{"compound": "HgBeTe2", "space_group": "I-42d", "method": "r²SCAN+rVV10 and r²SCAN", "remark": "signs depend on the cell's orientation", "piezoelectric stress coefficient e14 [C m⁻²]": 0.14, "piezoelectric stress coefficient e36 [C m⁻²]": -0.09}
{"compound": "ScAlO3", "space_group": "R-3", "system": "electrons", "method": "r²SCAN + spin-orbit coupling", "S (300 K, doping 1e+18 cm⁻³) [uV/K]": -781, "S (300 K, doping 1e+19 cm⁻³) [uV/K]": -583, "S (300 K, doping 1e+20 cm⁻³) [uV/K]": -385, "S (300 K, doping 1e+21 cm⁻³) [uV/K]": -190}
{"compound": "CASN", "space_group": "#4", "system": "p-type carriers", "method": "r²SCAN + spin-orbit coupling", "S (900 K, doping 1e+18 cm⁻³) [uV/K]": 776, "S (900 K, doping 1e+19 cm⁻³) [uV/K]": 577, "S (900 K, doping 1e+20 cm⁻³) [uV/K]": 380, "S (900 K, doping 1e+21 cm⁻³) [uV/K]": 190}
{"compound": "Cs3B12H12Br", "space_group": "#166", "system": "electron transport", "method": "r²SCAN + spin-orbit coupling", "S (600 K, doping 1e+18 cm⁻³) [uV/K]": -479, "S (600 K, doping 1e+19 cm⁻³) [uV/K]": -285, "S (600 K, doping 1e+20 cm⁻³) [uV/K]": -128, "S (600 K, doping 1e+21 cm⁻³) [uV/K]": -60}
{"compound": "tungsten(VI) oxide", "space_group": "#14", "system": "electron transport", "method": "HSE06 + spin-orbit coupling", "S (900 K, doping 1e+18 cm⁻³) [uV/K]": -688, "S (900 K, doping 1e+19 cm⁻³) [uV/K]": -490, "S (900 K, doping 1e+20 cm⁻³) [uV/K]": -292, "S (900 K, doping 1e+21 cm⁻³) [uV/K]": -117}
{"compound": "sodium hexafluorotitanate", "space_group": "#150", "system": "electron transport", "method": "r²SCAN + spin-orbit coupling", "remark": "The electrons are so heavy that they may hop rather than move in bands, which the calculation assumes", "S (300 K, doping 1e+18 cm⁻³) [uV/K]": -781, "S (300 K, doping 1e+19 cm⁻³) [uV/K]": -583, "S (300 K, doping 1e+20 cm⁻³) [uV/K]": -384, "S (300 K, doping 1e+21 cm⁻³) [uV/K]": -186}
{"compound": "HgAg2GeTe2Se2", "space_group": "#42", "method": "r²SCAN+rVV10", "N(E_F) with SOC [per eV per atom]": 0.005}
{"compound": "Cs2SnI6O18", "space_group": "#148", "method": "DFT (r2SCAN)", "highest LO frequency of the IR-active modes [cm⁻¹]": 838}